Computed values

formula	space group	system	method	remark	result
barium platinum bismuth oxide BaPtBiO6	P312, No. 149	-	v2-sregTM	-	density of states within about 0.2 eV of the Fermi level 0.874 states/eV per atom
niobium aluminum carbide Nb2AlC	R-3m, No. 166	-	DFT (PBEsol)	doubtful	Drude plasma energy (along c) 4.375 eV
VRuAuZn	F-43m	-	hybrid DFT (HSE06)	-	lowest optical phonon at the zone centre (negative if imaginary) 131.9 cm⁻¹
Sc-Al-Sn compound ScAlSn	Cmcm, No. 63	-	hybrid DFT (HSE06)	-	volume 21.2 Å³/atom
Ca-Ag-Ga compound CaAg3Ga2	Cmmm, No. 65	+2% biaxial (001) strain at constant perpendicular cell length	DFT (PBEsol)	-	theoretical band gap 0.00 eV
barium indium oxide Ba3In2O6	I4/mmm, No. 139	+2% axial strain in the [110] direction	r2SCAN+D3(BJ)	-	mean electronic relative permittivity 4.284; long-wavelength refractive index (mean over directions) 2.070
SnSiGe2	P3m1	at 3 GPa	DFT (r2SCAN)	-	lattice constant a 4.049 Å; lattice constant c 6.735 Å; density 5.072 g/cm³; mean distance to the nearest neighbour 2.465 Å; shortest distance from Ge to its first shell of neighbours 2.434 Å; longest distance from Ge to its first shell of neighbours 2.543 Å
magnesium vanadium oxide MgVO3	Cmcm, No. 63	ε_biax = +1.6% in the (100) plane	PBEsol+U	-	largest spin moment on one atom 1.044 μB
VRh	P2/m	+1% biaxial strain in the (001) plane	DFT (LDA)	-	density of states within about 0.2 eV of the Fermi level 0.740 states/eV per atom; energy relative to the unstrained cell 4.163 meV/atom; mean in-plane stress, positive in tension 4.624 GPa
TlSbF6	R-3m	+4.5% shear strain between [1-100] and [11-20]	DD-RSH-CAM	-	theoretical band gap 7.88 eV
PbAsO2I	Cmcm, No. 63	-	DFT (r2SCAN)	-	theoretical band gap 2.28 eV
Lu-Sc-Zn-In compound LuScZnIn	I4/mmm, No. 139	ε_biax = -3% in the (110) plane	hybrid DFT (HSE06)	-	density of states within about 0.2 eV of the Fermi level 0.507 states/eV per atom; energy relative to the unstrained cell 9.434 meV/atom; mean in-plane stress, positive in tension -2.464 GPa
BaAu2Ga2	I4/mmm	+2.25% uniaxial strain along [001], other dimensions held	hybrid DFT (HSE06)	-	density of states within about 0.2 eV of the Fermi level 0.459 states/eV per atom; energy relative to the unstrained cell 2.163 meV/atom; uniaxial stress, positive in tension 1.343 GPa
Ga4CaP4S	R3m, No. 160	-	optB86b-vdW+U	-	theoretical band gap 0.89 eV
indium iron fluoride InFeF6	P-1, No. 2	-1% axial strain in the [11-20] direction	DFT (r2SCAN)	-	volume 13.5 Å³/atom
titanium tungsten carbide TiWC	Cm, No. 8	-	PET-OMAD-S (machine-learned potential)	-	volume 12.4 Å³/atom
Ba-Sr-Pd compound Ba2Sr3Pd	Immm, No. 71	ε_biax = -0.8% in the (001) plane	DFT (r2SCAN)	-	density of states within about 0.2 eV of the Fermi level 0.883 states/eV per atom; energy relative to the unstrained cell 0.600 meV/atom; mean in-plane stress, positive in tension -0.255 GPa
palladium magnesium fluoride PdMgF6	R-3, No. 148	constrained to the PdZnF6 lattice	PET-OMAD-S (machine-learned potential)	without LO-TO splitting	highest zone-center phonon frequency 588 cm-1
rubidium gallium hydride RbGaH4	F-43m, No. 216	ε_biax = -0.5% in the (111) plane	PBE0	-	theoretical smallest direct gap 6.812 eV
Ta3NbC2	Pm	-	DFT (PBEsol)	-	longitudinal speed of sound in a polycrystal 5.814 km/s; transverse speed of sound in a polycrystal 3.251 km/s; elastic Debye temperature 450.7 K
Sc2YLi3S3Te3	P31m, No. 157	ε_biax = -1.6% in the (10-10) plane	DFT (PBEsol)	-	theoretical band gap 1.01 eV
In2C3N6	C2/m, No. 12	-	GW (G0W0@r2SCAN)	-	theoretical smallest direct gap 2.978 eV
MgCu2SiSe4	Pmn21	+1.2% uniaxial strain along [010]	DFT (r2SCAN)	-	static dielectric constant 9.0
TaNbW2Mo8	P-1	+2.4% biaxial strain in the (100) plane	r2SCAN+SOC	-	density of states within about 0.4 eV of the Fermi level 0.473 states/eV per atom